DFT results

Q: What does DFT-r2SCAN give for a sheet of GaSb (two layers, parallel, Sb over Sb)?
A: The vacuum work function is 4.45 eV.

Q: What does PBE+D3(BJ) give for a sheet of ZrSeTe (two layers, parallel, Se over Zr) (remark: doubtful)?
A: The vacuum work function is 4.91 eV.

Task: estimate the rev-vdW-DF2 result for a freestanding sheet of GeSb2Se4 (bilayer, 0° twist, Se over deeper-lying Se) (remark: doubtful).
Answer: vacuum work function 4.70 eV

Q: What does r2SCAN+rVV10 give for a freestanding sheet of TaS2 (two monolayers stacked with a 180° twist, sulfur above sulfur)?
A: The vacuum work function is 5.14 eV.

Task: estimate the DFT-r2SCAN result for a sheet of ZrTiBr2 (two layers, turned 180°, Br over Ti) (remark: doubtful).
Answer: vacuum work function 4.16 eV

Q: What does WC give for a sheet of PtTe (two layers, parallel, Te over Te)?
A: The vacuum work function is 4.63 eV.

Task: estimate the LDA+SOC result for a freestanding sheet of ScSbSe2Te (0°-stacked bilayer with Te directly above non-interfacial Se) (remark: doubtful).
Answer: vacuum work function 4.16 eV

Task: estimate the PBE+D3(BJ) result for a sheet of VPO3 (two layers, turned 180°, O over O) (remark: doubtful: the run may have ended in a false, metastable or unconverged electronic or spin state).
Answer: vacuum work function 4.53 eV

Task: estimate the DFT-HSE06 result for a freestanding sheet of Cr2S2Se (remark: doubtful: this k-mesh is coarse for a metal).
Answer: vacuum work function 5.76 eV

Task: estimate the DFT (LDA) result for a freestanding sheet of Cd2AsI (bilayer, one layer rotated by 180°, I directly above As) (remark: doubtful).
Answer: vacuum work function 4.52 eV

Q: What does DFT-PBEsol give for a freestanding sheet of IrO2 (parallel-stacked bilayer, O on top of O)?
A: The vacuum work function is 6.42 eV.

Q: What does PBE+D3(BJ) give for a freestanding sheet of TaSe2 (bilayer, one layer rotated by 180°, Se directly above Ta)?
A: The vacuum work function is 5.39 eV.

Task: estimate the PBE+D3(BJ) result for a freestanding sheet of TaSTe (bilayer, one layer rotated by 180°, S directly above Te) (remark: doubtful).
Answer: vacuum work function 4.14 eV

Task: estimate the PBE+D3(BJ) result for a sheet of NbS2 (two layers, turned 180°, S over Nb).
Answer: vacuum work function 6.10 eV

Q: What does DFT (LDA) give for a freestanding sheet of CoCl2 (parallel-stacked bilayer, Cl on top of Cl)?
A: The vacuum work function is 6.23 eV.

Task: estimate the rev-vdW-DF2 result for a freestanding sheet of TaSSe (parallel-stacked bilayer with Se in the hollow position) (remark: doubtful).
Answer: vacuum work function 5.84 eV